## Ta2TiSiC4 (space group P3m1), P3m1 order with 40% unlike pairs
PBEsol+DMFT results
highest long-lived on-site d-electron moment in the paramagnetic (PM) phase: 0.091 Bohr magnetons
instantaneous d-shell moment (maximum over sites): 1.478 Bohr magnetons
quasiparticle mass renormalisation: 1.040

## Mo2Co5Rh (space group Amm2), +2% biaxial strain in the (010) plane
PBEsol+DMFT results
highest long-lived on-site d-electron moment in the paramagnetic (PM) phase: 0.317 Bohr magnetons
instantaneous d-shell moment (maximum over sites): 1.782 Bohr magnetons
quasiparticle mass renormalisation: 1.571

## Rh2Co3 (space group I4/mmm)
PBEsol+DMFT results
highest long-lived on-site d-electron moment in the paramagnetic (PM) phase: 0.926 Bohr magnetons
instantaneous d-shell moment (maximum over sites): 1.664 Bohr magnetons
quasiparticle mass renormalisation: 2.254

## Pt4Ni5 (space group I4/mmm), +1.6% biaxial strain in the (001) plane, other dimensions held
PBEsol+DMFT results
highest long-lived on-site d-electron moment in the paramagnetic (PM) phase: 0.394 Bohr magnetons
instantaneous d-shell moment (maximum over sites): 1.067 Bohr magnetons
quasiparticle mass renormalisation: 1.821

## Co3Pd (space group Pmmn), on the lattice of Co3Ni
PBEsol+DMFT results
highest long-lived on-site d-electron moment in the paramagnetic (PM) phase: 0.797 Bohr magnetons
instantaneous d-shell moment (maximum over sites): 1.601 Bohr magnetons
quasiparticle mass renormalisation: 2.149

## FeHf2Ga2 (space group P4/mbm)
PBEsol+DMFT results
highest long-lived on-site d-electron moment in the paramagnetic (PM) phase: 1.280 Bohr magnetons
instantaneous d-shell moment (maximum over sites): 2.135 Bohr magnetons
quasiparticle mass renormalisation: 2.411

## TaNbN (space group P4/nmm)
PBEsol+DMFT results
highest long-lived on-site d-electron moment in the paramagnetic (PM) phase: 0.097 Bohr magnetons
instantaneous d-shell moment (maximum over sites): 1.701 Bohr magnetons
quasiparticle mass renormalisation: 1.063

## RuCoCuAl (space group P4mm), +6.75% shear strain between [001] and [110]
PBEsol+DMFT results
highest long-lived on-site d-electron moment in the paramagnetic (PM) phase: 0.503 Bohr magnetons
instantaneous d-shell moment (maximum over sites): 1.496 Bohr magnetons
quasiparticle mass renormalisation: 1.585